First-principles data

Crystal, System, Theory, Remark, QTAIM charge of the reacting W atom at the transition state [e], QTAIM charge of the reacting O atom at the transition state [e], QTAIM charge of the reacting Mo atom at the transition state [e], QTAIM charge of the reacting F atom at the transition state [e]
clean tungsten (110) surface, "reaction [C2H5O]* + MoF6 → F* + [C2H5O]MoF5* at a full inhibitor layer of ethanol (bound by EtOH → C2H5O* + ½ H2; 6.7 per nm²), less one molecule per cell,, lateral cell area: 1.48 nm²", r2SCAN+rVV10, other bonds change too; the reference layer relaxed to a lower form, 0.35, -1.14, 2.07, -0.71